DFT results

At the MACE-MPA-0 (machine-learned potential) level, MgCo2Sn (space group #123) shows a formation enthalpy of -0.02 eV per atom.

According to r²SCAN+D3(BJ), HfMoVS6 (space group P312) has an electron spin polarization in an energy window around E_F of 97.94 % and a largest atomic spin magnetic moment of 1.497 μB.